Computed values

Pt3Cd (Pm-3m), on the lattice of Pt3In by HSE06 hybrid DFT => electronic density of states near the Fermi level (within about 0.2 eV) 0.733 states/eV per atom, average v<sub>F</sub> 5.343 10⁵ m/s
Fe<sub>4</sub>Ir (I4/m), uniaxial strain ε = +1% along [110] by DFT (PBEsol) => electronic density of states near the Fermi level (within about 0.2 eV) 0.953 states/eV per atom, spin polarization near the Fermi level 3.24 %, largest local spin magnetic moment μ<sub>spin</sub> 2.476 μB, strain energy E<sub>s</sub> 0.700 meV per atom, σ<sub>uniaxial</sub> (tensile > 0) 1.917 GPa
GaLiNiSr (R3m) by HSE06 hybrid DFT => electronic density of states near the Fermi level (within about 0.2 eV) 0.596 states/eV per atom, average v<sub>F</sub> 5.011 10⁵ m/s
ScTi2N3 (P-3m1), on the lattice of ScHf2N3 by HISS+SOC => electronic density of states near the Fermi level (within about 0.2 eV) 0.249 states/eV per atom
PdGe (P4/nmm) by optB88-vdW => electronic density of states near the Fermi level (within about 0.2 eV) 0.231 states/eV per atom, average v<sub>F</sub> 7.561 10⁵ m/s
NbNiSn (F-43m), external pressure of 3 GPa by DFT-LDA => electronic density of states near the Fermi level (within about 0.2 eV) 1.194 states/eV per atom, average v<sub>F</sub> 2.362 10⁵ m/s
Cu<sub>2</sub>Nb<sub>2</sub>Sr (I4/mmm) by DFT-LDA => electronic density of states near the Fermi level (within about 0.2 eV) 1.000 states/eV per atom
FeNb<sub>5</sub> (P4/mmm) by r2SCAN+SOC => electronic density of states near the Fermi level (within about 0.2 eV) 1.014 states/eV per atom, largest local spin magnetic moment μ<sub>spin</sub> 2.087 μB, largest absolute orbital contribution to an atom's magnetic moment 0.042 μB